Computed values

When D019 MoIr3(0001) (thickness t = 8.7 Å) is calculated with mBEEF, the WF is 5.52 eV.
When a (110) slab of Y3Pt2Ni (around 12 Å thick, {110} surface in the parent cubic setting, substitutional Ir on the outermost Pt sites) is calculated with SG4, the WF is 3.27 eV.
When a (100) slab of LaBi3 (film thickness ca. 9 Å, Miller indices {110} in the underlying tetragonal lattice, Pb substitution at the outermost Bi positions) is calculated with DFT-LDA, the WF is 3.79 eV.
When Ru3Ga2Al(100) [Cmmm, #65] (thickness t = 8.4 Å) is calculated with AM05, the WF is 4.55 eV.
When Zr2MoB6(10-10) [P6/mmm, #191] (thickness t = 13.9 Å) is calculated with r2SCAN+SOC, the WF is 4.12 eV.
When EuIrSn2(010) [Cmcm, #63] (thickness t = 16.5 Å) is calculated with DFT (PBEsol), the WF is 2.97 eV.
Experimentally, Mo2C (phase not stated) has a work function of 4.74 eV. When the (010) surface of Mo2C [Pnnm] (13.0 Å film) is calculated with r2SCAN+SOC, the WF is 3.72 eV.
When the (110) surface of Ti2NbCo [P4/mmm] (6.4 Å film) is calculated with r2SCAN meta-GGA, the WF is 4.20 eV.
We ran N12 on AgSnBi(11-20) [R-3m, #166] (thickness t = 9.0 Å) and found that its WF is 3.99 eV.
We ran HSE06 hybrid DFT on Sc4Pt2CuZn(11-20) [R-3m, #166] (thickness t = 6.9 Å) and found that its WF is 3.68 eV.
When Hf2GaC(11-20) [R-3m, #166] (thickness t = 9.8 Å) is calculated with rev-vdW-DF2, the WF is 3.58 eV.
We ran DFT (PBEsol) on BaRh2In(11-20) [R-3m, #166] (thickness t = 9.2 Å) and found that its WF is 3.48 eV.
When the (100) surface of HfPtPdCu [I-4m2] (9.9 Å film) is calculated with HSE06 hybrid DFT, the WF is 4.30 eV.
We ran HSE06 hybrid DFT on the (10-10) surface of Zr3PtPd2Al3 [P-62m] (11.9 Å film) and found that its WF is 3.60 eV.
We ran HSE06 hybrid DFT on MoPt2(110) [Immm, #71] (thickness t = 9.0 Å) and found that its WF is 5.36 eV.
We ran HISS on HfRuCoAl(110) [F-43m, #216] (thickness t = 8.6 Å) and found that its WF is 4.10 eV.
When MgYPdAu(110) [F-43m, #216] (thickness t = 4.8 Å) is calculated with DFT (PBEsol), the WF is 3.24 eV.
When RuRh2Pt(100) [I4/mmm, #139] (thickness t = 9.5 Å) is calculated with optB86b-vdW, the WF is 5.40 eV.
We ran r2SCAN+SOC on ScW(001) [P4/nmm, #129] (thickness t = 15.0 Å) and found that its WF is 2.99 eV.
We ran HSE06 hybrid DFT on Ta2NbWRu2(100) [Cmmm, #65] (thickness t = 4.4 Å) and found that its WF is 4.42 eV.
We ran r2SCAN+rVV10 on ScSbSe(110) [P4/nmm, #129] (thickness t = 10.7 Å) (remark: doubtful) and found that its WF is 3.71 eV.
When TiV6Mo5(010) [Cmmm, #65] (thickness t = 19.4 Å) is calculated with DFT (PBEsol), the WF is 4.76 eV.
When Sc7Rh2Se2(010) [Imm2, #44] (thickness t = 7.0 Å) is calculated with vdW-DF3-opt2, the WF is 4.11 eV.
We ran DFT (PBEsol) on FeVO4-IV(001) (thickness t = 7.1 Å) (remark: not the ground state) and found that its WF is 5.93 eV.
We ran DFT-LDA on D019 La3Al(0001) (thickness t = 5.4 Å) and found that its WF is 3.32 eV.
When the (110) surface of YAu8Al2 [C2/m] (12.1 Å film) is calculated with SG4, the WF is 4.68 eV.
We ran WC on Ta8Ag(100) [I4/mmm, #139] (thickness t = 9.6 Å) and found that its WF is 3.39 eV.
When Ti4CO(110) [I4_1md, #109] (thickness t = 9.9 Å) is calculated with r2SCAN+D3(BJ), the WF is 3.38 eV.
We ran r2SCAN meta-GGA on Zr3C2O(010) [C2/m, #12] (thickness t = 14.7 Å) and found that its WF is 2.56 eV.
We ran r2SCAN meta-GGA on the (100) surface of ZrV2B2 [I4/mmm] (8.5 Å film) and found that its WF is 4.21 eV.
When a (110) slab of RuB2 (approx. thickness 7 Å, Al instead of the outermost B) is calculated with vdW-DF-C09, the WF is 3.72 eV.
We ran DFT (PBEsol) on Au5Cu6Zn(001) [Immm, #71] (thickness t = 5.9 Å) (remark: doubtful) and found that its WF is 5.06 eV.